Computed values

Compound, Space group, System, Method, Remark, Result
SnSiTe, -, two-dimensional structure, PBEsol, -, density of states within about 0.2 eV of the Fermi energy 0.419 states/eV per atom
hexagonal TiMoN₂, P-6m2, -, LDA, -, density of states within about 0.2 eV of the Fermi energy 0.356 states/eV per atom; mean Fermi speed 2.075 10⁵ m/s
TaGe, F-43m, at 4 GPa, vdW-DF-cx, -, density of states within about 0.2 eV of the Fermi energy 0.779 states/eV per atom; mean Fermi speed 3.990 10⁵ m/s
GePb3C3Sn, P3m1, at 6 GPa, PBE, -, density of states within about 0.2 eV of the Fermi energy 0.185 states/eV per atom
orthorhombic BaZrGe₂, Pmn2₁, "+2% uniaxial strain along [010], other dimensions held", PBEsol, -, "density of states within about 0.2 eV of the Fermi energy 0.598 states/eV per atom; energy difference ΔE with respect to the unstrained lattice 3.277 meV per atom; uniaxial stress (+ tensile, − compressive) 2.130 GPa"
rhombohedral LaPd₂Si, R-3m, -, SCAN, -, density of states within about 0.2 eV of the Fermi energy 0.469 states/eV per atom; mean Fermi speed 6.194 10⁵ m/s
trigonal MoReS₃Se, P3m1, +3% biaxial strain in the (0001) plane, PBE+D3(BJ), -, density of states within about 0.2 eV of the Fermi energy 0.588 states/eV per atom; energy difference ΔE with respect to the unstrained lattice 16.60 meV per atom; mean in-plane normal stress in the tension-positive convention 4.586 GPa
rhombohedral ordered Ta₀.₅Nb₀.₅C, R-3m, at 6 GPa, PBE, -, density of states within about 0.2 eV of the Fermi energy 0.327 states/eV per atom; mean Fermi speed 7.654 10⁵ m/s
orthorhombic CdPb₂CuO₄, Pmm2, at 6 GPa, LDA, -, density of states within about 0.2 eV of the Fermi energy 0.342 states/eV per atom; largest atomic spin magnetic moment 0.000 Bohr magnetons
Al2PCl, R-3m, -, PBEsol, -, density of states within about 0.2 eV of the Fermi energy 0.429 states/eV per atom; mean Fermi speed 6.020 10⁵ m/s
hexagonal WReS₄, P-6m2, on the lattice of WReSe4, rev-vdW-DF2, -, density of states within about 0.2 eV of the Fermi energy 0.454 states/eV per atom
rhombohedral ordered Sn₀.₁₂₅Ge₀.₈₇₅, R3m, "+3% biaxial strain in the (0001) plane, other dimensions held", PBE, -, density of states within about 0.2 eV of the Fermi energy 0.080 states/eV per atom; energy difference ΔE with respect to the unstrained lattice 18.06 meV per atom; mean in-plane normal stress in the tension-positive convention 3.429 GPa
hexagonal MnTe, P6₃/mmc, -1.5% biaxial strain in the (0001) plane, PBEsol, doubtful, density of states within about 0.2 eV of the Fermi energy 0.407 states/eV per atom
tetragonal ordered TiGa₀.₅Al₀.₅, P4/mmm, +1.5% biaxial strain in the (001) plane, PBEsol, -, density of states within about 0.2 eV of the Fermi energy 0.816 states/eV per atom; energy difference ΔE with respect to the unstrained lattice 3.948 meV per atom; mean in-plane normal stress in the tension-positive convention 2.619 GPa
L10 NiCu, -, -, PBE, doubtful, density of states within about 0.2 eV of the Fermi energy 1.202 states/eV per atom
cubic NbN, Fm-3m, -, r2SCAN+SOC, doubtful, density of states within about 0.2 eV of the Fermi energy 0.434 states/eV per atom
hexagonal Sc₂AlP₃, P-6m2, at 2.5 GPa, PBEsol, -, density of states within about 0.2 eV of the Fermi energy 0.192 states/eV per atom
tetragonal Fe₅Co₄Pd, P4/mmm, -, LDA, -, density of states within about 0.2 eV of the Fermi energy 0.810 states/eV per atom; spin polarisation of the electronic states near the Fermi level -64.72 %; largest atomic spin magnetic moment 2.787 Bohr magnetons
rhombohedral ZnAuAlO₄, R3m, at 4 GPa, PBEsol, -, density of states within about 0.2 eV of the Fermi energy 0.309 states/eV per atom
orthorhombic PdNiSi₂, Pmn2₁, on the lattice of PdNiGe2, PBEsol, -, density of states within about 0.2 eV of the Fermi energy 0.318 states/eV per atom
hexagonal TaP, P-6m2, -, PBEsol, -, density of states within about 0.2 eV of the Fermi energy 0.153 states/eV per atom
2H-NbS₂, -, -, rSCAN, -, density of states within about 0.2 eV of the Fermi energy 0.838 states/eV per atom
cubic YPb₃, Pm-3m, -, SCAN, "doubtful: the k-mesh, or the interpolation on it, may be too coarse", density of states within about 0.2 eV of the Fermi energy 0.470 states/eV per atom; mean Fermi speed 6.702 10⁵ m/s
tetragonal ordered Ti₀.₅Zr₀.₅N, P4/mmm, -, SCAN, -, density of states within about 0.2 eV of the Fermi energy 0.412 states/eV per atom; mean Fermi speed 7.445 10⁵ m/s
Hf4ZrN5, I4/mmm, "+2% biaxial strain in the (001) plane, other dimensions held", PBEsol, -, density of states within about 0.2 eV of the Fermi energy 0.322 states/eV per atom; energy difference ΔE with respect to the unstrained lattice 18.75 meV per atom; mean in-plane normal stress in the tension-positive convention 12.85 GPa
tetragonal ZrMoN₂, P4/mmm, -, LDA, -, density of states within about 0.2 eV of the Fermi energy 0.659 states/eV per atom; mean Fermi speed 5.042 10⁵ m/s
trigonal CoPtNi, P3m1, -, revTPSS, -, density of states within about 0.2 eV of the Fermi energy 1.092 states/eV per atom; mean Fermi speed 3.492 10⁵ m/s; spin polarisation of the electronic states near the Fermi level -68.74 %; largest atomic spin magnetic moment 1.851 Bohr magnetons
monoclinic NiAgCu₂, P2, +3% biaxial strain in the (001) plane, PBEsol, -, density of states within about 0.2 eV of the Fermi energy 0.539 states/eV per atom; energy difference ΔE with respect to the unstrained lattice 19.08 meV per atom; mean in-plane normal stress in the tension-positive convention 7.558 GPa
La, Im-3m, -, PBEsol, -, density of states within about 0.2 eV of the Fermi energy 2.814 states/eV per atom; mean Fermi speed 3.068 10⁵ m/s; structural energy difference ΔE relative to the hcp phase 106.2 meV per atom
orthorhombic HfTi₂TaSi₄, Pmmm, at 8 GPa, r²SCAN, -, density of states within about 0.2 eV of the Fermi energy 0.511 states/eV per atom
trigonal NbWS₂Te₂, P3m1, +1% uniaxial strain along [1-100], r²SCAN, -, density of states within about 0.2 eV of the Fermi energy 0.608 states/eV per atom
Hg, R-3m, -, r2SCAN+D3(BJ), -, density of states within about 0.2 eV of the Fermi energy 0.272 states/eV per atom; mean Fermi speed 12.78 10⁵ m/s